{"compound": "ZrPdGe", "space_group": "P21/m, #11", "system": "(010) surface, 5.9 Å thick layer", "method": "PBEsol", "density of states N(E) averaged over approximately E_F ± 0.2 eV [states/eV per atom]": 0.650}
{"compound": "Zr2AuAg", "space_group": "P4mm, #99", "method": "rVV10", "density of states N(E) averaged over approximately E_F ± 0.2 eV [states/eV per atom]": 0.555, "average v_F [10⁵ m/s]": 4.777}
{"compound": "Au2Cu", "space_group": "I4/mmm, #139", "method": "LDA", "density of states N(E) averaged over approximately E_F ± 0.2 eV [states/eV per atom]": 0.273, "average v_F [10⁵ m/s]": 10.47}
{"compound": "SnGeSe3", "space_group": "P-31m, #162", "system": "2D sheet, thickness 1 layer", "method": "r2SCAN+rVV10", "density of states N(E) averaged over approximately E_F ± 0.2 eV [states/eV per atom]": 0.507}
{"compound": "CaMg2Cu2", "system": "(010) slab, slab thickness of about 9 Å, indexed in the ordered cell, Mg atoms nearest the surface replaced with Hg", "method": "LDA", "density of states N(E) averaged over approximately E_F ± 0.2 eV [states/eV per atom]": 0.494}
{"compound": "HfTi5In6", "space_group": "Immm, #71", "system": "(001) surface, 12.6 Å thick layer", "method": "HSE06", "density of states N(E) averaged over approximately E_F ± 0.2 eV [states/eV per atom]": 0.692}
{"compound": "MnB", "space_group": "Cmcm, #63", "method": "r2SCAN", "density of states N(E) averaged over approximately E_F ± 0.2 eV [states/eV per atom]": 0.317, "average v_F [10⁵ m/s]": 3.370, "spin polarisation in the vicinity of the Fermi level [%]": 10.04, "maximum local spin moment [μB]": 2.234}
{"compound": "CuIn5", "space_group": "I4/mcm, #140", "system": "(100) surface, 7.0 Å thick layer", "method": "WC", "density of states N(E) averaged over approximately E_F ± 0.2 eV [states/eV per atom]": 0.552}
{"compound": "Sc8PdCu2", "space_group": "C2/m", "system": "(110) surface, 13.4 Å film", "method": "SG4", "density of states N(E) averaged over approximately E_F ± 0.2 eV [states/eV per atom]": 1.313}
{"compound": "Pt4Cu", "space_group": "I4/m, #87", "method": "PBEsol", "density of states N(E) averaged over approximately E_F ± 0.2 eV [states/eV per atom]": 1.264, "shear modulus (VRH average) [GPa]": 71.42, "VRH-averaged elastic modulus E [GPa]": 196.5, "C11 [GPa]": 337.7, "C12 [GPa]": 216.8, "C13 [GPa]": 237.2}
{"compound": "Zr2Rh2In", "space_group": "P4/mbm, #127", "method": "optB88-vdW", "density of states N(E) averaged over approximately E_F ± 0.2 eV [states/eV per atom]": 0.653}
{"compound": "Ca3Pd2In3Ge", "space_group": "P-62m, #189", "method": "r2SCAN", "remark": "doubtful", "density of states N(E) averaged over approximately E_F ± 0.2 eV [states/eV per atom]": 0.357}
{"compound": "PdAl4Si", "space_group": "R-3m, #166", "system": "(11-20) surface, 8.5 Å thick layer", "method": "PBEsol", "remark": "doubtful", "density of states N(E) averaged over approximately E_F ± 0.2 eV [states/eV per atom]": 0.376}
{"compound": "Ni5In", "space_group": "Cmmm, #65", "system": "(100) surface, 5.5 Å thick layer", "method": "LDA", "density of states N(E) averaged over approximately E_F ± 0.2 eV [states/eV per atom]": 1.688, "spin polarisation in the vicinity of the Fermi level [%]": -56.73, "maximum local spin moment [μB]": 0.509}
{"compound": "MgHfZrPd", "space_group": "P4mm, #99", "system": "(110) surface, 9.2 Å thick layer", "method": "HSE06", "density of states N(E) averaged over approximately E_F ± 0.2 eV [states/eV per atom]": 0.607}
{"compound": "AuCu3", "space_group": "I4/mmm, #139", "system": "(100) surface, 3.7 Å thick layer", "method": "r2SCAN", "density of states N(E) averaged over approximately E_F ± 0.2 eV [states/eV per atom]": 0.331}